Simulation summary

formula, space group, system, functional, vacuum work function [eV]
ScNiGa2, Cmcm, "(112) surface, no spin", r2SCAN, 4.3
trigonal Cs4Zr15C12S6, P-3, (0001) face, r2SCAN+rVV10, 2.1
orthorhombic CsPd2As2, Cmcm, (001) face, r2SCAN, 0.7
Ti3Al25, R-3m, (02-27) surface, r2SCAN, 4.2
orthorhombic TiAl2, Immm, (110) face, r2SCAN, 3.8
monoclinic Mn3Ga7, C2/m, (001) face, r2SCAN, 4.2
Zr4C3Te2, P63/mmc, (0001) surface, r2SCAN, 4.5
trigonal MgZrAs2, P-3m1, (10-10) face, r2SCAN, 5.1
cubic TiTc2Si, Fm-3m, (221) face, r2SCAN, 4.3
LaNi3, R-3m, (0001) surface, r2SCAN+rVV10, 2.9
cubic Co17Ni12, I-43m, (110) face, r2SCAN, 4.7
monoclinic PdCu3Zn2, C2, (100) face, r2SCAN, 4.8
tetragonal HfGe2Se2, P4/nmm, (001) face, r2SCAN+rVV10, 3.9
MnFeCo, P21/m, (111) surface, r2SCAN, 4.5
Rh2InAl, P4/mmm, (103) surface, r2SCAN, 4.6
trigonal NiPt3Sn4, P-3m1, "(10-10) face, nonmagnetic calculation", PBEsol, 4.4
Cu5Au4Si, Cmmm, (151) surface, r2SCAN, 5.0
TiCo6Al, Fm-3m, (110) surface, r2SCAN, 4.4
rhombohedral Nb5WOs2, R-3m, (02-21) face, r2SCAN, 3.8
orthorhombic BiSc5Te4, Immm, (105) face, r2SCAN+rVV10, 3.2
rhombohedral Sc2Fe3Co, R-3m, (12-32) face, r2SCAN, 3.5
hexagonal NaZr6Ni3As7, P-6m2, "(0001) face, nonmagnetic calculation", r2SCAN, 1.9
orthorhombic NiIrSb2, Pnnm, "(111) face, nonmagnetic calculation", r2SCAN+rVV10, 4.7
tetragonal ThGeTe, I4/mmm, (001) face, r2SCAN, 4.9
rhombohedral Nb3WOs, R-3m, (0001) face, r2SCAN, 3.4
MoB2, P63/mmc, (11-21) surface, r2SCAN, 3.9
rhombohedral LiNb2S4, R-3m, (0001) face, r2SCAN+rVV10, 6.1
orthorhombic NbPt, Pmmn, (112) face, r2SCAN, 4.5
tetragonal YbNiRhAs2, P4/nmm, "(101) face, nonmagnetic calculation", r2SCAN, 3.4
V2Re, P-3m1, (10-14) surface, r2SCAN, 4.1
triclinic KMo2O5, P-1, (001) face, r2SCAN, 1.7
Rh4Zn2SnGe, P4/mmm, (112) surface, r2SCAN+rVV10, 4.9